## (0001) face of ruthenium with 25% of its hcp hollows filled by oxygen in a 2×2 superstructure, surface Ru atom (bonded to O and 9 Ru, and to Mo of the adsorbate; 1.2 Å below the adsorbate-free surface's top heavy atom; one of 3 alike) beside reacted MoCl5 (split into Cl4Mo (on Ru) and Cl (on Ru)), adsorbed at a surface density of 0.99 × 10¹⁴ per cm²
r2SCAN+rVV10 results
remark: other products may be lower
d_Ru-O: 1.99 Å
shortest Ru-Ru bond distance: 2.51 Å
length of the longest ruthenium–ruthenium bond: 2.88 Å
bond length between surface Ru and adsorbate Mo: 2.66 Å

## w-AlN:Sc with Sc at 41.7% of cation sites, stress-free, Al28Sc20N48 SQS supercell, one configuration
HSE06 results
a-axis lattice parameter: 3.308 Å
lattice parameter c: 4.982 Å

## gas-phase reaction Rh(acac)3 + HF → RhF(acac)2 + Hacac, acac: acetylacetonato
r2SCAN-D4//PBE0-D3(BJ) results
remark: not checked against measurements; the saddle lies below the separated products; the barrier from the reactants' complex may be much higher
enthalpy of activation at 298 K (one step, relative to separated reactants): 88.0 kJ mol⁻¹

## zinc selenide (space group F-43m, #216), ISF lying in the (111) plane, 3% compressive strain normal to the plane, including the work done against the constant normal stress, periodic repeat of 44 Å
HSE06 on r2SCAN geometries results
remark: not checked against measurements
calculated bandgap of the fault-free crystal: 2.418 eV

## a-Al2O3 (7.2 OH/nm²), tricarbonyl(trimethylenemethane)ruthenium adsorbed on a full inhibitor layer of acetic acid (bound by AcOH + OH* → C2H3O2* + H2O; 5.4 per nm²), slab cell with a surface area of 1.11 nm²
transition-state theory on ωB97M-V//r2SCAN+rVV10 results
remark: not checked against measurements; one patch of a glass that a learned potential made; the reference layer relaxed to a lower form; the slab has a lower form; with estimated vibrations
decadic logarithm of the molecular desorption rate constant in s⁻¹ at 150 °C: 11.7
decadic logarithm of the molecular desorption rate constant in s⁻¹ at 250 °C: 12.9

## a single Cu adatom on Mo(110) with In in a quarter of its top layer
transition-state theory on r2SCAN+rVV10 results
remark: not checked against measurements; the added element's arrangement is assumed
k_hop per path along the easiest direction (T = 25 °C): 2.1 s⁻¹
k_hop per path along the easiest direction (T = 100 °C): 580 s⁻¹
k_hop per path along the easiest direction (T = 250 °C): 360000 s⁻¹
k_hop per path along the easiest direction (T = 400 °C): 1.3e+07 s⁻¹

## non-polar Pbcn phase of HfO2 with 6.25% of the cations replaced by In and 6.25% by Ta, stress-free, Hf28In2Ta2O64 SQS supercell, one configuration
HSE06 on r2SCAN+rVV10 geometries results
remark: not checked against measurements
E_HOMO − E_HOMO(polar Pca2_1 phase), anion-aligned: -0.35 eV
conduction-band-minimum shift from the polar Pca21 phase's value, anion-aligned: 0.14 eV

## gas-phase reaction Cr(CO)5(NMe3) → Cr(CO)5 + NMe3
a collision-limit estimate on ωB97M-V//PBE0-D3(BJ) results
remark: not checked against measurements
upper-bound log10 k(p→∞) at 200 °C, with k in s⁻¹: 6.5
upper-bound log10 k(p→∞) at 300 °C, with k in s⁻¹: 8.8
upper-bound log10 k(p→∞) at 400 °C, with k in s⁻¹: 10.4

## AlCl3 on the dehydroxylated, siloxane-bridged α-quartz SiO2(0001) surface, undissociated, 0.70 molecules/nm²
r2SCAN+rVV10 results
substrate deformation energy E_def,sub: 0.26 eV
E(adsorbate in adsorbed geometry) − E(relaxed free adsorbate): 0.34 eV
interaction energy (E_int) of the distorted fragments, adsorbate and surface: -1.35 eV
nonlocal vdW term of the adsorption energy: -0.32 eV
change in zero-point energy upon adsorption: 0.03 eV
largest harmonic wavenumber of the adsorbed species: 578 cm⁻¹

## polar o-phase (Pca21) Hf0.5Zr0.5O2 (100) film with 6 layers of metal ions and vacuum on both sides, polar axis c, Hf and Zr in alternate planes, 1×2 cell, bare, doped with 1 Sr for Hf and 1 O vacancy per 51 Å² cell, dopants in the outermost cation layer at the face with the lower vacuum level before doping
PBEsol on r2SCAN+rVV10 geometries results
remark: the same calculation in r2SCAN+rVV10 missed its lab check
segregation energy from the film's middle (negative if favorable): -1.859 eV per Sr

## ruthenium monosilicide (space group Pm-3m, #221), freestanding 0.21 nm thick membrane with (110) surface orientation, made, 1-atom-thick layer
r2SCAN results
remark: not checked against measurements; magnetic here, unlike the bulk, perhaps spuriously
energy per atom relative to the bulk crystal at 0 K: 1.529 eV per atom
surface excess energy based on nominal area at 0 K: 2.04 J/m^2

## amorphous InGaZnO4 of low density (5.24 g/cm³), Zn atom (bonded to 5 O at 1.92 to 2.26 Å), defect-free, quenched sample 2
LAK on r2SCAN geometries results
remark: such values missed their lab check; a learned potential made the glass
QCC C_Q for Zn-67: -13.6 MHz